First-principles data

Within LDA, WTi$_{5}$C$_{6}$(100) surface (space group C2/m) (6.4 Å film) is found to have a surface energy of 2.06 J/m².

Within revPBE, Al$_{3}$PAs$_{2}$(010) surface (space group Cc) (6.0 Å film) (remark: doubtful: it includes the strain energy of another functional's geometry) is found to have a surface energy of 0.75 J/m².

Within revTPSS, Ta$_{2}$O$_{5}$(010) surface (space group Pmmn) (6.6 Å film) (remark: doubtful: it includes the strain energy of another functional's geometry) is found to have a surface energy of 0.77 J/m².

GaAlSb$_{2}$(11$\bar{2}$0) surface (space group R3m) (4.4 Å film) was studied in PBE, where its surface energy equals 0.41 J/m².

Within optB88-vdW, the (110) surface of B2 NiAl (space group Pm-3m) (12.3 Å film) is found to have a surface energy of 1.65 J/m².

Sn$_{2}$GeSeTe$_{2}$(11$\bar{2}$0) surface (space group P3m1) (8.5 Å film) was studied in PBEsol, where its surface energy equals 0.32 J/m².

Within PBE, L12 Fe$_{3}$Ni(111) surface (space group Pm$\bar{3}$m) (10.0 Å film) (remark: doubtful: it includes the strain energy of another functional's geometry) is found to have a surface energy of 2.13 J/m².

Within SevenNet-0 (machine-learned potential), ScAlO$_{3}$(11$\bar{2}$0) surface (space group R3c) (10.2 Å film) is found to have a surface energy of 1.40 J/m².

The (110) surface of BTaO4 (space group I41/amd) (8.8 Å film) was studied in PBE (remark: doubtful: it includes the strain energy of another functional's geometry), where its surface energy equals 1.41 J/m².

Within PBEsol, Al$_{2}$O$_{3}$(0001) surface (space group P3$_{1}$21) (8.3 Å film) is found to have a surface energy of 1.48 J/m². Experiment gives Al2O3 (phase not stated) a mean surface energy of 0.905 J/m² (polycrystal).

FeSi-type CrSi(001) surface (11.4 Å film) was studied in r2SCAN (remark: doubtful: it includes the strain energy of another functional's geometry), where its surface energy equals 2.26 J/m².

Within PBE, the (010) surface of Ga3AlP2As2 (space group Cm) (9.9 Å film) is found to have a surface energy of 0.67 J/m².

Cu$_{2}$MnSn(001) surface (space group Cmcm) (8.6 Å film) was studied in PBEsol, where its surface energy equals 1.18 J/m².

FeB-type TiSi(100) surface (6.5 Å film) was studied in PBE, where its surface energy equals 2.28 J/m².

The (010) surface of TaW (space group Cmme) (9.2 Å film) was studied in r2SCAN, where its surface energy equals 2.94 J/m².

Within PET-OMat-S (machine-learned potential), D019 Ni$_{3}$Sn(0001) surface (8.4 Å film) is found to have a surface energy of 1.40 J/m².